Relaxed structures from a DFT study of Ir on Zr's site in ZrO2 (P21/c)

They can include metastable forms, forms that only their symmetry keeps from distorting, and reference structures, such as a clean host or a free molecule. Many lattices were held, and may come from another functional. Learned potentials proposed many of the starting structures, and made any amorphous part.

A supercell with the defect (1 Ir, 96 O and 47 Zr atoms, charge +1), relaxed in HSE06:
144
Lattice="-4.2917 -10.4497 -5.2508 4.2917 -10.4497 5.2508 -11.1685 5.2249 5.2802" pbc="T T T"
Zr -3.39 -10.212 -3.723
O -4.947 -9.094 -2.744
O -4.477 -11.787 -2.56
O -4.493 -6.555 -2.487
O -2.61 -14.774 -1.838
O -7.761 -9.54 -1.823
O -2.617 -9.537 -1.844
O -2.604 -4.308 -1.84
Zr -6.061 -10.666 -1.524
Zr -6.059 -5.438 -1.506
Zr -3.813 -13.284 -1.108
Zr -8.965 -8.057 -1.084
Zr -3.813 -8.05 -1.088
O -2.112 -17.377 -0.78
O -7.259 -12.154 -0.771
O -2.098 -12.162 -0.794
O -12.414 -6.937 -0.769
O -7.265 -6.92 -0.762
O -2.101 -6.928 -0.776
O -0.278 -19.688 -0.142
O -5.374 -14.408 -0.118
O -0.217 -14.411 -0.127
O -10.535 -9.178 -0.103
O -5.371 -9.176 -0.113
O -0.227 -9.181 -0.117
O -10.54 -3.953 -0.107
O -5.358 -3.944 -0.117
O -0.222 -3.934 -0.134
O -4.915 -11.718 0.11
O -10.083 -6.493 0.147
O -4.927 -6.49 0.145
O -3.043 -13.964 0.782
O -8.197 -8.746 0.801
O -3.029 -8.74 0.797
O -13.388 -3.496 0.816
O -8.191 -3.533 0.791
O -3.031 -3.482 0.778
Zr -1.354 -18.062 1.115
Zr -6.486 -12.838 1.11
Zr -1.346 -12.843 1.104
Zr -11.646 -7.612 1.126
Zr -6.494 -7.613 1.122
Zr -1.327 -7.613 1.108
Zr -11.649 -2.386 1.12
Zr -6.488 -2.399 1.115
Zr -1.357 -2.365 1.078
Zr -4.241 -15.452 1.532
Zr 0.905 -15.458 1.528
Zr -9.395 -10.228 1.539
Zr -4.24 -10.225 1.531
Zr 0.905 -10.249 1.54
Zr -9.398 -5.002 1.547
Zr -4.238 -4.994 1.535
Zr 0.9 -4.995 1.529
Zr -4.249 0.217 1.538
O -2.529 -11.347 1.845
O -12.859 -6.116 1.848
O -2.532 -6.117 1.838
O -2.535 -16.575 1.852
O -7.692 -11.354 1.858
O -7.709 -6.15 1.889
O -7.693 -0.92 1.869
O -2.548 -0.9 1.861
O -5.809 -14.335 2.512
O -0.647 -14.32 2.507
O -10.965 -9.122 2.522
O -5.802 -9.106 2.518
O -0.562 -9.113 2.526
O -10.967 -3.884 2.524
O -5.812 -3.885 2.523
O -0.656 -3.873 2.501
O -5.809 1.337 2.519
O -5.363 -17.016 2.759
O -10.523 -11.843 2.764
O -5.354 -11.791 2.755
O -0.202 -11.784 2.758
O -10.528 -6.572 2.78
O -5.36 -6.559 2.774
O -0.205 -6.568 2.758
O -10.514 -1.346 2.774
O -5.354 -1.344 2.768
O -8.629 -14.762 3.422
O -3.469 -14.762 3.413
O -8.626 -9.535 3.433
O -3.459 -9.535 3.416
O -8.626 -4.309 3.431
O -3.472 -4.314 3.416
O -8.624 0.891 3.438
O 1.798 -9.599 3.472
Zr -6.922 -15.896 3.744
Zr -12.074 -10.676 3.748
Zr -6.929 -10.679 3.741
Zr -1.775 -10.677 3.748
Zr -1.767 -5.444 3.731
Zr -12.085 -5.441 3.751
Zr -6.926 -5.443 3.756
Zr -12.078 -0.221 3.757
Zr -6.916 -0.231 3.753
Zr 0.499 -13.258 4.136
Zr -9.845 -13.307 4.183
Zr -4.677 -13.289 4.161
Zr -9.833 -8.06 4.179
Zr -4.668 -8.058 4.163
Zr 0.5 -8.051 4.178
Zr -9.837 -2.839 4.176
Zr -4.671 -2.832 4.171
Zr -9.813 2.374 4.163
O -8.135 -12.162 4.486
O -2.976 -12.152 4.482
O 2.203 -12.086 4.467
O -2.967 -6.929 4.48
O -8.132 -1.717 4.509
O -8.155 -6.887 4.554
O -6.245 -9.177 5.147
O -1.086 -9.18 5.133
O -6.241 -3.956 5.174
O -11 4.051 5.234
O -10.95 -11.741 5.407
O -5.794 -11.722 5.391
O -0.641 -11.719 5.388
O -10.931 -6.491 5.425
O -5.786 -6.509 5.416
O -0.618 -6.51 5.377
O -10.94 -1.264 5.409
O -5.796 -1.273 5.396
O -3.901 -8.752 6.051
O -9.057 -8.736 6.069
O 1.232 -8.725 6.053
O -9.057 -3.556 6.081
O -3.904 -3.515 6.057
O -9.087 1.742 6.066
Zr -7.339 -7.651 6.373
Zr -2.195 -7.624 6.363
Zr -7.376 -2.399 6.377
Zr -5.092 -10.244 6.792
Zr -5.094 -5.006 6.799
O -8.552 -11.347 7.119
O -3.416 -6.145 7.11
O -8.561 -0.903 7.114
O -8.527 -6.164 7.277
O -6.646 -9.099 7.772
O -6.745 -3.969 7.844
O -6.247 -6.526 8.051
Ir -7.751 -5.44 8.951
